Computed values

| Compound | Space group | System | Theory | Remark | Highest phonon wavenumber at q = 0 (without LO–TO splitting) [cm^-1] |
|---|---|---|---|---|---|
| Cs2WO2S2 | C2/c | -1.5% biaxial strain in the (001) plane | r2SCAN | without LO-TO splitting | 904 |
| HfSe | I41md | - | vdW-DF3-opt1 | without LO-TO splitting | 223 |